First-principles data

Ge [Fd-3m], under (111)[-1-12] shear, all other stress components relaxed by r2SCAN -> Ge–Ge distance for the most elongated Ge–Ge neighbor pair under 17.5% shear strain 2.511 Å, Ge–Ge distance for the most elongated Ge–Ge neighbor pair under 21% shear strain 2.538 Å